Computed values

[r2SCAN + Boltzmann transport with a constant mean free path] Lu-Pt compound Lu₃Pt₄ in No. 148, r2SCAN-relaxed structure (remark: not checked against measurements): transverse orbital magnetoresistance ratio averaged over three axes for field times mean free path of 100 T nm = 2.7 %, transverse orbital magnetoresistance ratio averaged over three axes for field times mean free path of 1000 T nm = 59 %, orbital Δρ/ρ (B ∥ I, three-axis average, Bℓ = 100 T nm) = 1.4 %, orbital Δρ/ρ (B ∥ I, three-axis average, Bℓ = 1000 T nm) = 25 %
[PBEsol ΔSCF on r2SCAN+rVV10 geometries] bare Mo(110), surface Mo atom (bonded to 10 Mo, and to S of the adsorbate; level with the adsorbate-free surface's top heavy atom) beside intact adsorbed thiophene, coverage 0.89 per nm² (remark: its lab check passed, but had no case like this; at best metastable, as a reacted form is lower): molybdenum 3d5/2 electron binding energy below the Fermi level after calibration against a single experimental peak = 227.72 eV, Mo 3d5/2 BE shift from the substrate signal = -0.18 eV
[PBE0-D3(BJ)//ωB97X-D3(BJ)] gaseous HfCl2Br, name: bromodichlorohafnium (remark: not checked against measurements): vertical ionization potential = 7.97 eV, adiabatic IE = 7.68 eV, EA_vert = 1.20 eV, electron affinity E(optimized neutral) − E(optimized anion) = 1.21 eV, vertical detachment energy (VDE) of the anion = 1.33 eV
[r2SCAN+rVV10] lone Au atom on a free-standing graphene membrane with a divacancy, 4 of its perimeter carbon atoms being replaced by O, at its adsorption site (remark: the spin state depends on the k-mesh): Hirshfeld-partitioned spin magnetization on Au = 0.00 Bohr magnetons, net magnetic moment (spin) = 0 Bohr magnetons
[detailed balance with unit sticking on optB88-vdW//rev-vdW-DF2] SiH3CH3 adsorbed on Si-terminated tetragonal MoSi2(112) (remark: the same calculation in rev-vdW-DF2 missed its lab check on binding energies): log₁₀ of the desorption rate coefficient in s⁻¹ at 200 °C = 11.1, log₁₀ of the desorption rate coefficient in s⁻¹ at 300 °C = 11.6, log₁₀ of the desorption rate coefficient in s⁻¹ at 400 °C = 12.0
[r2SCAN-D4/SMD//B3LYP-D4] HF-induced splitting of Ga(OH)₂(H₂O)-NHGa(OH)₂(H₂O) (GaN model cluster) at its Ga–N bond under aqueous conditions, 3 additional explicit waters, etchant concentration 1 mol/L, via initial coordination of the entering group to the metal (remark: this method missed its lab check; the metal has fewer neighbors than in many solids, so may react far more easily than its film; the metal may hold too few waters; ωB97M-V's barriers on metals are below measured ones; forms with a further bridge, which can be much lower, were left out): ΔG‡ at 25 °C (maximum rise in G from the reactants or any prior minimum) = 51.4 kJ/mol, log₁₀(k_TST/s⁻¹) per bond (25 °C, [etchant] = 1 M) = 3.8
[r2SCAN meta-GGA] amorphous oxide of In and Ga in the atomic ratio 3:1, O atom (bonded to 2 In and 1 Ga; 2.83 Å from the defect) at an O vacancy holding two H (charge +2; as one H on metal and a hydroxyl; the missing O was bonded to 2 In and 2 Ga; nearest metals Ga at 2.0 Å, In at 2.2 Å, Ga at 2.2 Å, In at 2.7 Å and Ga at 3.4 Å) (remark: not checked against measurements; a learned potential made the glass; without the cell's charged background, about 0.2 eV higher per unit of positive charge; with the core hole its sign may differ): O 1s XPS binding energy shift (initial-state approximation) referenced to the mean of all O sites in the defect-free film = 0.10 eV, O 1s binding energy shift in the initial-state approximation, relative to the same atom without the defect = 0.26 eV
[r2SCAN ΔSCF on r2SCAN+rVV10 geometries] α-cristobalite SiO2(101) with 4.9 F per nm², C atom (bonded to H and 2 C; one of 3 alike) of intact adsorbed pyridine, coverage 0.61 per nm² (remark: its lab check passed, but had no case like this): C 1s XPS peak position on a binding-energy scale zeroed at the adsorbate-free surface's vacuum level and calibrated with one measured line = 291.69 eV
[scalar-relativistic LDA] an isolated pair of neutral F and Br atoms, lowest electronic state found, relative to the separate atoms (remark: not checked against measurements): pair potential V(r) at r = 0.45 Å = 872.6 eV, pair potential V(r) at r = 0.5 Å = 645.0 eV, pair potential V(r) at r = 0.6 Å = 372.8 eV, pair potential V(r) at r = 0.7 Å = 219.7 eV, pair potential V(r) at r = 0.8 Å = 126.3 eV, pair potential V(r) at r = 0.9 Å = 70.92 eV
[DD-PBE0] substitutional N at the O site in a-InGaZnO with In:Ga:Zn = 4:2:3, O position, pre-defect bond distances (Å): 1.88 (Ga), 2.05 (Zn), 2.06 (Zn), 2.41 (In), E_C − E_F = 0, ref. ½N₂ and ½O₂ (remark: a learned potential made the glass; not checked against measurements, and a related check on crystals missed; one site in one model): E_f (q = +1) = 5.91 eV, E_f (q = -1) = 2.95 eV
[DD-RSH-CAM] bixbyite Y₂O₃, Pt dopant on an Y site (PtY), 24d site, 6-fold O coordination, mean distance 2.28 Å: nearest-neighbour distance d_NN of Pt (neighbour: O), charge 0 = 2.03 Å, off-center distance of the Pt dopant, charge state 0 = 0.15 Å, nearest-neighbour distance d_NN of Pt (neighbour: O), charge -1 = 2.00 Å, off-center distance of the Pt dopant, charge state -1 = 0.84 Å, nearest-neighbour distance d_NN of Pt (neighbour: O), charge -3 = 2.02 Å, off-center distance of the Pt dopant, charge state -3 = 1.32 Å
[PBE0-D3(BJ)] gas-phase reaction In(nacnac)3 → In(nacnac)2 + nacnac, nacnac: N,N'-dimethyl-2,4-pentanediiminato: initial-state In-N bond length for the ligand that is lost = 2.244 Å, total Wiberg-Mayer bond order to the leaving ligand = 0.92, Q_Bader(L), L = leaving ligand, reactant geometry = -0.61 e, vertical bond dissociation energy, electronic energy only = 394 kJ/mol
[HSE06 on r2SCAN geometries] ZnO in P63mc, I3 (T2) stacking fault on (0001), repeated every 52 Å (remark: may be wrong, to judge by measurements): calculated decrease in band gap = 0.061 eV, valence-band offset relative to the perfect crystal (positive when the edge is higher) = 0.035 eV, ΔE_c relative to the perfect crystal (positive = higher in energy) = -0.026 eV
[r2SCAN-D4//ωB97X-D3(BJ)] CHF₂CF₂CF₂ + H channel of gas-phase CHF₂CF₂CHF₂ dissociation, parent molecule: 1,1,2,2,3,3-hexafluoropropane (remark: not checked against measurements): bond dissociation energy D_0 = 4.10 eV
[scalar-relativistic r2SCAN] an isolated pair of neutral Ge and Sr atoms, lowest electronic state found: energy gap between the two lowest electronic configurations found at 2.2 Å = 0.38 eV, energy gap between the two lowest electronic configurations found at 2.4 Å = 0.17 eV, energy gap between the two lowest electronic configurations found at 2.6 Å = 0.28 eV
[HSE06 hybrid DFT] cubic diamond (C), substitutional O impurity (OC), charge +1, spin 1/2, about C3v symmetry, nucleus: C with 3 C at 1.48 Å, with the most spin: A_iso(¹³C) = 147 MHz, b(¹³C) (where A∥ = a + 2b) = 78.8 MHz, site spin magnetisation (Voronoi-cell integration) = 0.674 electrons, l = 0 projected spin population in the atom's PAW sphere = 0.035 electrons, N_p↑ − N_p↓ in the atom's PAW sphere = 0.431 electrons